Computed values

r2SCAN run on additional molybdenum atom in the amorphous As₂Se₃ matrix, mean over the most stable site of each cell (remark: not checked against measurements; a learned potential made the glass; the guest binds to a flaw of the glass in some cells) finished: (2+/+) defect level above the top of the valence band = 0.32 eV, (+/0) defect level above the top of the valence band = 0.72 eV
PBEsol run on α-cristobalite SiO2(101) with 4.9 single silanols per nm², band of the bend of OH bonded to Si (mixed with the Si-O stretch of OH bonded to Si; motion of the slab's own bonds; the lower in wavenumber of 2 such; 4 modes per cell) at the reacting site before the step O-MoOCl3* + H2O → O-MoOCl2(OH)* + HCl (earlier: MoOCl4 binds at O-H and loses Cl as HCl), 1.6 nm² cell (remark: such values missed their lab check in r2SCAN+rVV10) finished: harmonic vibrational frequency (intensity-weighted average) = 876 1/cm